Simulation summary

ZrSc2Cl4 (space group No. 12) by HSE06 hybrid DFT -> calculated least direct gap 0.64 eV
MnU3Sb5 (space group No. 193) by DFT (PBE) -> density 10.39 g/cm³, energy above competing phases -8 meV/atom, cohesive energy 4.27 eV/atom, states at Fermi level 1.81 per eV per atom